Calculated properties

formula  system  theory  remark  result
otherwise hydrogen-covered silicon (110) surface  reaction SiH2Cl2(g) → SiHCl2* + H* (dissociative adsorption) at two bonded surface atoms (bare Si and bare Si), surface cell area 1.25 nm²  HSE06-D3(BJ)//r2SCAN+rVV10  not checked against measurements  precursor-state adsorption energy before reaction (negative = bound) -0.57 eV; energy of the product relative to the separated reactants -2.58 eV
α-quartz SiO₂(0001) slab at a geminal hydroxyl coverage of 9.7 OH/nm²  etch step (*O)Si(OH)3 + H3PO4(g) → *OH + Si(OH)3(OPO(OH)2)(g) (H3PO4 breaking the last Si-O back bond; once the site has reacted with 1 H2O), 1.44 nm² supercell  HSE06-D3(BJ)//r2SCAN+rVV10  not checked against measurements  adsorption energy of the pre-reaction complex (negative if exothermic) -1.18 eV; relative energy of the separated products (separated reactants = 0) 0.57 eV; reaction energy from separated reactants to adsorbed products -0.89 eV; desorption energy of the gas-phase product 1.46 eV